Calculated properties

PbCs2Br4 in C2/m, +2% (010) biaxial strain, out-of-plane dimension fixed / r2SCAN / computed smallest direct gap: 3.441 eV
AcBr2I in Cmcm / HSE06 / computed smallest direct gap: 4.029 eV
SiGe13 in I-4m2 / PBEsol (remark: doubtful: the gap is so narrow that the bands may be crossed or inverted) / computed smallest direct gap: 0.135 eV
RhAg2CsF6 in R-3, uniaxial strain ε = +0.8% along [11-20] / HSE06 / computed smallest direct gap: 4.062 eV
Be4NaAs3 in R-3m / r2SCAN / computed smallest direct gap: 1.992 eV
InSc2YN4 in Pmm2, +1% equibiaxial strain in (010) / HSE06 / computed smallest direct gap: 1.773 eV
CaSrI2Br2 in P-1 / HSE06 / computed smallest direct gap: 4.426 eV
Si5C3 in I-42m / r2SCAN / computed smallest direct gap: 0.442 eV
ZnN2F2 in C2/m, at 0.5 GPa / rVV10 / computed smallest direct gap: 4.535 eV
K2PtCl6-type TiRb2Cl6 / r²SCAN+SOC / computed smallest direct gap: 2.464 eV
Rb2PbO3 in Cmc21, on the lattice of Cs2PbO3 / HSE06 / computed smallest direct gap: 2.544 eV
wurtzite InSb, +4.5% shear, axes [0001] and [1-100] / HSE06 (remark: doubtful: the gap is so narrow that the bands may be crossed or inverted) / computed smallest direct gap: 0.171 eV; vs lab value: unstrained InSb (sphalerite, F-43m): band gap 0.17 eV (300 K, direct)